Within HSE06, H6 Na2 Pd1 Pt1 (space group Fm-3m, cubic) is found to have a net spin moment of 0.0 μB per atom.
Within r2SCAN, Be2 O8 P2 Sr1 (space group R3, rhombohedral) is found to have a net spin moment of 0.0 μB per atom.
Laves phase Mg2Cu3Si was studied in PBE, where its net spin moment equals 0.0 μB per atom.
Gd5 Sn3 (space group P63/mcm, hexagonal) was studied in r2SCAN, where its net spin moment equals 4.8 μB per atom.
MnIrAs (space group P-62m) was studied in r2SCAN+rVV10, where its net spin moment equals 0.0 μB per atom.
Within PBE, U2Rh2Sn (space group P4/mbm) is found to have a net spin moment of 0.0 μB per atom.
Cr1 Mo1 O4 (space group I41md, tetragonal) was studied in r2SCAN, where its net spin moment equals 0.7 μB per atom.
Ag1 Au2 I1 S1 (space group P4/nmm, tetragonal) was studied in r2SCAN+rVV10, where its net spin moment equals 0.0 μB per atom.
Within r2SCAN, Al2 Mg1 Se4 (space group R-3m, rhombohedral) is found to have a net spin moment of 0.0 μB per atom.
Within r2SCAN+rVV10, Nb1 O6 Rb1 Te1 (space group P312, trigonal) is found to have a net spin moment of 0.0 μB per atom.
Cl1 In1 O1 (space group Pmmn, orthorhombic) was studied in vdW-DF3-opt2, where its net spin moment equals 0.0 μB per atom.
Within r2SCAN, CuRuF8 (space group P-1) is found to have a net spin moment of 0.0 μB per atom.
Ni1 Os1 Ta2 (space group Fm-3m, cubic) was studied in r2SCAN, where its net spin moment equals 0.0 μB per atom.
Mo1 Ni2 O5 (space group I41/amd, tetragonal) was studied in r2SCAN+U, where its net spin moment equals 0.0 μB per atom.
Within r2SCAN, Al3 Be1 Mn4 (space group P4/mmm, tetragonal) is found to have a net spin moment of 0.0 μB per atom.
PdSbSe (space group P213) was studied in PBE, where its net spin moment equals 0.0 μB per atom.